K2Cu3Se3 (P63/mcm) by r²SCAN+rVV10 => mass density 4.00 g cm⁻³, energy above the convex hull of competing phases 95 meV per atom, E_coh per atom 3.42 eV per atom, density of states at the Fermi energy 0.22 per eV per atom
CuPd3O4 (Cmmm) by r²SCAN+rVV10 => mass density 7.78 g cm⁻³, energy above the convex hull of competing phases 3 meV per atom, E_coh per atom 4.27 eV per atom
InGaPb2 (P4/nmm) by GGA-PBEsol => mass density 9.33 g cm⁻³, energy above the convex hull of competing phases 56 meV per atom, density of states at the Fermi energy 0.52 per eV per atom
CaTaNbO4 (Pma2) by r²SCAN => mass density 7.16 g cm⁻³, energy above the convex hull of competing phases 21 meV per atom, E_coh per atom 6.89 eV per atom
TiV3O8 (P1) by r²SCAN+U => mass density 3.92 g cm⁻³, energy above the convex hull of competing phases 23 meV per atom
Ti7MnFe16Si8 (Fm-3m) by r²SCAN => mass density 7.01 g cm⁻³, energy above the convex hull of competing phases 20 meV per atom, E_coh per atom 5.10 eV per atom, density of states at the Fermi energy 0.25 per eV per atom
LaBiHf2O7 (P3121) by r²SCAN => mass density 8.56 g cm⁻³, energy above the convex hull of competing phases 0 meV per atom, E_coh per atom 6.78 eV per atom
Nb4C3 (R-3m) by r²SCAN => mass density 7.74 g cm⁻³, energy above the convex hull of competing phases 27 meV per atom, E_coh per atom 7.57 eV per atom, density of states at the Fermi energy 0.26 per eV per atom
Sc2WC2N (P63/mmc) by r²SCAN => mass density 7.74 g cm⁻³, energy above the convex hull of competing phases 20 meV per atom, E_coh per atom 7.03 eV per atom, density of states at the Fermi energy 0.53 per eV per atom
CsK2Fe8Te8 (Cm) by r²SCAN => mass density 5.17 g cm⁻³, E_coh per atom 3.45 eV per atom, density of states at the Fermi energy 0.34 per eV per atom
Ta2N (P42/mnm) by r²SCAN => mass density 15.40 g cm⁻³, energy above the convex hull of competing phases 157 meV per atom, E_coh per atom 7.78 eV per atom, density of states at the Fermi energy 0.65 per eV per atom; vs experiment: Ta2N (P63/mmc): cohesive energy 7.98 eV per atom (atomization enthalpy at 298 K, thermochemical cycle); Ta2N (hexagonal, P63/mmc): density 15.86 g/cm³ (theoretical density)
La4MgW8O27 (P-3c1) by r²SCAN => mass density 7.80 g cm⁻³, energy above the convex hull of competing phases 56 meV per atom, E_coh per atom 6.66 eV per atom, density of states at the Fermi energy 0.25 per eV per atom